DFT results

HSE06 on r2SCAN geometries predicts that α-phase Ga₂O₃ (space group R-3c) with 6.25% of the Ga atoms replaced by Hf (2.6×10²¹ cm⁻³) (periodic neutral impurities, r2SCAN lattice of the undoped host, spin-orbit coupling neglected) (remark: not checked against measurements) has a ΔE_VBM (doped minus undoped, host cores aligned) of -0.139 eV, a retained spectral weight at the valence band maximum (VBM) of 93 %, a percentage contribution of hafnium to the valence band maximum (VBM) of 0.2 %, a CBM shift upon doping, with host-core alignment of -0.118 eV, a remaining spectral weight at the bottom of the conduction band of 96 % and a projection of the CBM state onto Hf of 1.3 %.
TASK on r2SCAN geometries gives bulk CdTe (F-43m) in which 1.56% of the tellurium sites are occupied by phosphorus (impurity density 2.3×10²⁰ cm⁻³) (neutral dopants in a periodic supercell, lattice constants fixed at the undoped r2SCAN+rVV10 values, without SOC) (remark: not checked against measurements) a ΔE_VBM (doped minus undoped, host cores aligned) of 0.038 eV, a retained spectral weight at the valence band maximum (VBM) of 95 %, a percentage contribution of phosphorus to the valence band maximum (VBM) of 3.2 %, a CBM shift upon doping, with host-core alignment of 0.013 eV, a remaining spectral weight at the bottom of the conduction band of 100 % and a projection of the CBM state onto P of 0.7 %.
TASK on r2SCAN geometries gives GaAs (F-43m) with 6.25% of the Ga atoms replaced by Hg (1.4×10²¹ cm⁻³) (periodic neutral impurities, r2SCAN lattice of the undoped host, spin-orbit coupling neglected) (remark: not checked against measurements) a ΔE_VBM (doped minus undoped, host cores aligned) of 0.262 eV, a retained spectral weight at the valence band maximum (VBM) of 87 %, a percentage contribution of mercury to the valence band maximum (VBM) of 6.6 %, a CBM shift upon doping, with host-core alignment of 0.102 eV, a remaining spectral weight at the bottom of the conduction band of 97 % and a projection of the CBM state onto Hg of 1.6 %.
LAK on r2SCAN geometries predicts that bulk AlSb (F-43m) in which 1.56% of the aluminum sites are occupied by germanium (impurity density 2.7×10²⁰ cm⁻³) (neutral dopants in a periodic supercell, lattice constants fixed at the undoped r2SCAN+rVV10 values, without SOC) (remark: not checked against measurements) has a ΔE_VBM (doped minus undoped, host cores aligned) of -0.008 eV, a retained spectral weight at the valence band maximum (VBM) of 100 %, a percentage contribution of germanium to the valence band maximum (VBM) of 0.3 %, a valence band edge spin splitting (minority minus majority) of 0.006 eV, a CBM shift upon doping, with host-core alignment of 0.012 eV and a remaining spectral weight at the bottom of the conduction band of 88 %.